Simulation summary

Crystal  System  Theory  Remark  ¹⁷O quadrupole coupling constant (C_Q) [MHz]
amorphous InGaZnO4 (cooled at 3 K/ps)  O atom (bonded to 1 In, 1 Ga and 2 Zn; 3.90 Å from the defect) at interstitial H (charge -1; as a hydroxyl; nearest metals In at 2.5 Å, In at 2.5 Å, In at 2.7 Å, Zn at 2.8 Å and Zn at 2.8 Å)  LAK on r2SCAN geometries  such values missed their lab check; a learned potential made the glass; it may ionize in a larger cell; metals trap two of the electrons, and in HSE06 such forms are almost never as stable as charge +1; includes a lasting rearrangement of the glass  3.06